LAK on r2SCAN geometries gives an O atom (bonded to 2 In, 1 Ga and 1 Zn at 1.85 to 2.47 Å) in amorphous InGaZnO4 of low density (4.75 g/cm³) (defect-free, quenched sample 1) (remark: such values missed their lab check; a learned potential made the glass) a ¹⁷O C_Q of -2.98 MHz.
HSE06 on r2SCAN geometries gives an O atom (bonded to 1 Ga and 3 Zn; to 1 Ga and 2 Zn without the defect; 3.30 Å from the defect) at interstitial H (charge +1; as a hydroxyl; nearest metals Ga at 2.4 Å, Ga at 2.4 Å, Ga at 2.9 Å, Ga at 3.1 Å and Ga at 3.7 Å) in amorphous Ga-Zn oxide (Ga:Zn = 1:1) (remark: such values missed their lab check; a learned potential made the glass; the sign means little, as η is near 1) a ¹⁷O C_Q of 3.17 MHz.
HSE06 on r2SCAN geometries predicts that an O atom (bonded to 1 In and 4 Zn at 1.99 to 2.44 Å) in amorphous oxide of In and Zn in the atomic ratio 1:3 (defect-free, melt-quenched sample 4) (remark: such values missed their lab check; a learned potential made the glass) has a ¹⁷O C_Q of 2.71 MHz.
r²SCAN predicts that an O atom (bonded to 4 In; 3.08 Å from the defect) at an O vacancy holding one H (charge -1; as H on metal; the missing O was bonded to 3 In; nearest metals In at 1.8 Å, In at 2.0 Å, In at 2.5 Å, Zn at 2.6 Å and In at 3.6 Å) in amorphous In-Ga-Zn-O (In:Ga:Zn = 3:1:1) (remark: such values missed their lab check; a learned potential made the glass; metals trap two of the electrons, and in HSE06 such forms are almost never as stable as charge +1) has a ¹⁷O C_Q of 3.89 MHz and an EFG asymmetry parameter η of 0.61.
r2SCAN with semicore states predicts that an O atom (bonded to 1 In and 3 Zn at 1.91 to 2.19 Å) in amorphous In-Ga-Zn-O (In:Ga:Zn = 2:1:1) (defect-free, melt-quenched sample 7) (remark: such values missed their lab check; a learned potential made the glass) has a ¹⁷O C_Q of 3.29 MHz.
r²SCAN predicts that an O atom (bonded to 3 In and 1 Zn at 2.04 to 2.24 Å) in amorphous In-Ga-Zn-O (In:Ga:Zn = 10:1:1) (defect-free, melt-quenched sample 4) (remark: such values missed their lab check; a learned potential made the glass; the sign means little, as η is near 1) has a ¹⁷O C_Q of -1.87 MHz and an EFG asymmetry parameter η of 0.93.
r²SCAN gives an O atom (bonded to 2 In and 1 Ga; to 3 In and 1 Ga without the defect; 3.72 Å from the defect) at interstitial H (charge +1; as a hydroxyl; nearest metals In at 2.5 Å, In at 2.7 Å, In at 2.7 Å, In at 2.9 Å and In at 3.2 Å) in amorphous In-Ga oxide (In:Ga = 3:1) (remark: such values missed their lab check; a learned potential made the glass) a ¹⁷O C_Q of 5.88 MHz and an EFG asymmetry parameter η of 0.35.
LAK on r2SCAN geometries predicts that an O atom (bonded to 1 In and 2 Zn; 3.54 Å from the defect) at interstitial H (charge +1; as a hydroxyl; nearest metals Zn at 2.5 Å, Zn at 2.6 Å, In at 2.8 Å, Zn at 2.8 Å and Zn at 2.9 Å) in amorphous In-Ga-Zn oxide (In:Ga:Zn = 1:1:2) (remark: such values missed their lab check; a learned potential made the glass) has a ¹⁷O C_Q of 4.51 MHz.
r2SCAN with semicore states gives an O atom (bonded to 3 In at 2.07 to 2.22 Å) in amorphous-phase In2O3 (defect-free, melt-quenched sample 3) (remark: such values missed their lab check; a learned potential made the glass) a ¹⁷O C_Q of 3.98 MHz.
LAK on r2SCAN geometries predicts that an O atom (bonded to 3 In and 1 Zn at 2.10 to 2.35 Å) in amorphous oxide of In and Zn in the atomic ratio 1:5 (defect-free, melt-quenched sample 1) (remark: such values missed their lab check; a learned potential made the glass) has a ¹⁷O C_Q of 2.43 MHz.
LAK on r2SCAN geometries gives an O atom (bonded to 2 In and 2 Zn; 3.48 Å from the defect) at an O vacancy holding two H (charge 0; as two H on metals; the missing O was bonded to 1 Ga and 3 Zn; nearest metals Zn at 2.0 Å, Zn at 2.1 Å, Ga at 2.6 Å, Zn at 2.8 Å and Zn at 3.3 Å) in amorphous In-Ga-Zn oxide (In:Ga:Zn = 1:3:6) (remark: such values missed their lab check; a learned potential made the glass) a ¹⁷O C_Q of 1.92 MHz.
HSE06 on r2SCAN geometries predicts that an O atom (bonded to 3 Ga at 1.87 to 2.03 Å) in amorphous oxide of In and Ga in the atomic ratio 1:5 (defect-free, melt-quenched sample 1) (remark: such values missed their lab check; a learned potential made the glass) has a ¹⁷O C_Q of 6.45 MHz.
r²SCAN predicts that an O atom (bonded to 1 In and 3 Zn; 3.87 Å from the defect) at interstitial H (charge -1; as a hydroxyl; nearest metals In at 2.6 Å, In at 2.6 Å, Zn at 2.7 Å, In at 2.7 Å and Zn at 2.7 Å) in amorphous oxide of In and Zn in the atomic ratio 1:1 (remark: such values missed their lab check; a learned potential made the glass; the structure isn't a minimum in HSE06; it may ionize in a larger cell; metals trap two of the electrons, and in HSE06 such forms are almost never as stable as charge +1; includes a lasting rearrangement of the glass) has a ¹⁷O C_Q of -2.12 MHz and an EFG asymmetry parameter η of 0.61.
r²SCAN predicts that an O atom (bonded to 1 In, 1 Ga and 2 Zn; 3.24 Å from the defect) at an O vacancy (charge 0; the missing O was bonded to 1 In, 1 Ga and 1 Zn; nearest metals In at 1.4 Å, Zn at 1.9 Å, Zn at 2.7 Å, Ga at 3.1 Å and In at 3.4 Å) in amorphous In-Ga-Zn-O (In:Ga:Zn = 4:2:3) (remark: such values missed their lab check; a learned potential made the glass) has a ¹⁷O C_Q of 1.28 MHz and an EFG asymmetry parameter η of 0.36.
LAK on r2SCAN geometries gives an O atom (bonded to 3 Ga at 1.90 to 2.00 Å) in amorphous Ga-Zn oxide (Ga:Zn = 2:1) (defect-free, quenched sample 1) (remark: such values missed their lab check; a learned potential made the glass) a ¹⁷O C_Q of 6.41 MHz.
HSE06 on r2SCAN geometries gives an O atom (bonded to 1 In, 1 Ga and 2 Zn; 3.87 Å from the defect) at an O vacancy (charge 0; the missing O was bonded to 1 In, 1 Ga and 1 Zn; nearest metals Ga at 1.6 Å, Zn at 1.8 Å, In at 2.0 Å, Zn at 3.4 Å and Ga at 3.5 Å) in amorphous In-Ga-Zn-O (In:Ga:Zn = 1:2:1) (remark: such values missed their lab check; a learned potential made the glass; the sign means little, as η is near 1) a ¹⁷O C_Q of -1.43 MHz.